Calculated properties

compound  space group  case  theory  remark  result
ScWN₃ (scandium tungsten nitride)  P2₁/m, #11  (001) surface plane, terminated by N over W, from the bulk band edges  DFT-r2SCAN  -  ionization energy 6.2 eV
BaY2O4  Pnma  O vacancy, site 4c at 0.07 0.25 0.57, in the growth that favours it most  r2SCAN with HSE06 band edges  further charges may be stable  formation energy with Fermi level at valence band top (charge +2) -6.05 eV; formation energy with Fermi level at valence band top (charge +1) -2.97 eV; formation energy with Fermi level at valence band top (charge 0) 1.29 eV
F1 In1 S4 Sb2(101̄) surface  C2/m, #12  terminated by S over SbF  r2SCAN+rVV10  -  surface energy 0.2 J/m2
half-Heusler YNiBi(110) surface  -  terminated by YNiBi over YNiBi  DFT-r2SCAN  -  surface energy 1.2 J/m2